DFT (r2SCAN) predicts that Ti2RuB2 (P4/mbm) has a plasma energy of 2.20 eV, a r.m.s. Fermi speed of 3.47 ×10⁵ m/s, a bulk resistivity × electron mean free path of 41.5 ×10⁻¹⁶ Ω m², a minimum plasma frequency of 1.86 eV, a plasma frequency along the direction where it is highest of 2.74 eV and a ρλ product along the best axis of 33.8 ×10⁻¹⁶ Ω m².
DFT (r2SCAN) gives Ca3Ga2 (No. 127) an electric field gradient V_zz at Ga of 7.69 ×10²¹ V/m², a Ga quadrupolar asymmetry parameter η_Q of 0.31, a magnitude of e²qQ/h at the Ga site of 31.8 MHz and a highest Ga NQR frequency of 16.2 MHz.